Simulation summary

r2SCAN run on PdRhBa2 [#160], under uniaxial strain of +1.5% in the [1-100] direction finished: lattice parameter along the a axis = 4.535 Å, unit-cell parameter c = 26.06 Å, ρ = 5.255 g/cm³, average distance from each atom to its closest neighbor = 2.933 Å, d_min(Ba–first shell) = 3.270 Å, largest Ba–ligand distance in the first coordination shell = 3.337 Å